Calculated properties

Q: What does optB86b-vdW give for a 5-layer stack of WSe2 in AbA BcB CbC BcB AbA stacking (site order: bottom to top, uppercase = anion) (remark: not checked against measurements)?
A: The spacing between the facing atomic planes of layers 1 and 2 (from the bottom) is 3.198 Å, the spacing between the facing atomic planes of layers 2 and 3 (from the bottom) is 3.188 Å, the spacing between the facing atomic planes of layers 3 and 4 (from the bottom) is 3.188 Å and the spacing between the facing atomic planes of layers 4 and 5 (from the bottom) is 3.198 Å.

Q: What does rev-vdW-DF2 give for 5L-MoS<sub>2</sub> in the AbA-BcB-AbA-BcB-AbA configuration (site order: bottom to top, uppercase = anion) (remark: not checked against measurements)?
A: The spacing between the facing atomic planes of layers 1 and 2 (from the bottom) is 3.018 Å, the spacing between the facing atomic planes of layers 2 and 3 (from the bottom) is 3.018 Å, the spacing between the facing atomic planes of layers 3 and 4 (from the bottom) is 3.018 Å and the spacing between the facing atomic planes of layers 4 and 5 (from the bottom) is 3.018 Å.

Task: estimate the LDA result for a 4-layer stack of H-MoTe2 in AbA CaC BcB CbC stacking (sites lettered from the bottom, anions in capitals) (remark: not checked against measurements).
Answer: spacing between the facing atomic planes of layers 1 and 2 (from the bottom) 3.334 Å, spacing between the facing atomic planes of layers 2 and 3 (from the bottom) 3.343 Å and spacing between the facing atomic planes of layers 3 and 4 (from the bottom) 3.284 Å

Q: What does LDA give for WS<sub>2</sub> (5 ML, AbA BcB AbA BaB AcA stacking) (site order: bottom to top, uppercase = anion) (remark: not checked against measurements)?
A: The spacing between the facing atomic planes of layers 1 and 2 (from the bottom) is 2.937 Å, the spacing between the facing atomic planes of layers 2 and 3 (from the bottom) is 2.944 Å, the spacing between the facing atomic planes of layers 3 and 4 (from the bottom) is 2.950 Å and the spacing between the facing atomic planes of layers 4 and 5 (from the bottom) is 2.939 Å.

Q: What does LDA give for a 3-layer stack of MoSi2N4 in AbBcBbA CaAbAaC AcCbCcA stacking (site order: bottom to top, uppercase = anion) (remark: not checked against measurements)?
A: The spacing between the facing atomic planes of layers 1 and 2 (from the bottom) is 3.000 Å and the spacing between the facing atomic planes of layers 2 and 3 (from the bottom) is 2.855 Å.

Q: What does optB86b-vdW give for 3L WS<sub>2</sub>/MoS<sub>2</sub>/WS<sub>2</sub> (AbA BcB CaC, bottom → top) (sites labeled bottom to top, uppercase for anions and lowercase for cations, strained to the same lattice parameter) (remark: not checked against measurements)?
A: The spacing between the facing atomic planes of layers 1 and 2 (from the bottom) is 3.052 Å and the spacing between the facing atomic planes of layers 2 and 3 (from the bottom) is 3.055 Å.

Task: estimate the rev-vdW-DF2 result for a stack of α-In2Se3-type In2S3 (fourfold side down), α-In2Se3-type In2S3 (fourfold side down) and α-In2Se3-type In2S3 (fourfold side up) (bottom to top) in AbBcA BcCaB CbAaC stacking (site order: bottom to top, uppercase = anion) (remark: not checked against measurements; rough, as the gap is nearly or fully closed).
Answer: spacing between the facing atomic planes of layers 1 and 2 (from the bottom) 2.876 Å and spacing between the facing atomic planes of layers 2 and 3 (from the bottom) 2.877 Å

Task: estimate the rev-vdW-DF2 result for a 4-layer stack of BN in Ab Bc Cb Ba stacking (sites lettered from the bottom, anions in capitals) (remark: not checked against measurements).
Answer: spacing between the facing atomic planes of layers 1 and 2 (from the bottom) 3.273 Å, spacing between the facing atomic planes of layers 2 and 3 (from the bottom) 3.277 Å and spacing between the facing atomic planes of layers 3 and 4 (from the bottom) 3.270 Å

Q: What does optB86b-vdW give for a film of 4 MoSe<sub>2</sub> monolayers stacked AbA, BcB, CaC, AcA from bottom to top (site order: bottom to top, uppercase = anion) (remark: not checked against measurements)?
A: The spacing between the facing atomic planes of layers 1 and 2 (from the bottom) is 3.166 Å, the spacing between the facing atomic planes of layers 2 and 3 (from the bottom) is 3.168 Å and the spacing between the facing atomic planes of layers 3 and 4 (from the bottom) is 3.173 Å.

Q: What does LDA give for a stack of α-In2Se3 (fourfold side down), α-In2Se3 (fourfold side down) and α-In2Se3 (fourfold side up) (bottom to top) in AbBcA BcCaB CbAaC stacking (site order: bottom to top, uppercase = anion) (remark: not checked against measurements; rough, as the gap is nearly or fully closed)?
A: The spacing between the facing atomic planes of layers 1 and 2 (from the bottom) is 2.752 Å and the spacing between the facing atomic planes of layers 2 and 3 (from the bottom) is 2.769 Å.

Q: What does r2SCAN+rVV10 give for a stack of MoSe2, WSe2 and WSe2 (bottom to top) in AbA BcB CaC stacking (sites lettered from the bottom, anions in capitals, strained to a common lattice) (remark: not checked against measurements)?
A: The spacing between the facing atomic planes of layers 1 and 2 (from the bottom) is 3.272 Å and the spacing between the facing atomic planes of layers 2 and 3 (from the bottom) is 3.282 Å.

Task: estimate the r2SCAN+rVV10 result for a 3-layer stack of WSi2N4 in AbBcBbA BcCaCcB AbBcBbA stacking (site order: bottom to top, uppercase = anion).
Answer: spacing between the facing atomic planes of layers 1 and 2 (from the bottom) 2.993 Å and spacing between the facing atomic planes of layers 2 and 3 (from the bottom) 2.993 Å

Task: estimate the LDA result for a stack of α-In2Se3-type Ga2Se3 (fourfold side up), α-In2Se3-type Ga2Se3 (fourfold side down) and α-In2Se3-type Ga2Se3 (fourfold side down) (bottom to top) in AcBbA BaAcB AbBcA stacking (site order: bottom to top, uppercase = anion) (remark: not checked against measurements; rough, as the gap is nearly or fully closed).
Answer: spacing between the facing atomic planes of layers 1 and 2 (from the bottom) 3.141 Å and spacing between the facing atomic planes of layers 2 and 3 (from the bottom) 3.049 Å

Q: What does LDA give for a 5-layer stack of InSe in AbbA BccB CaaC AbbA BccB stacking (site order: bottom to top, uppercase = anion) (remark: not checked against measurements)?
A: The spacing between the facing atomic planes of layers 1 and 2 (from the bottom) is 2.869 Å, the spacing between the facing atomic planes of layers 2 and 3 (from the bottom) is 2.869 Å, the spacing between the facing atomic planes of layers 3 and 4 (from the bottom) is 2.870 Å and the spacing between the facing atomic planes of layers 4 and 5 (from the bottom) is 2.869 Å.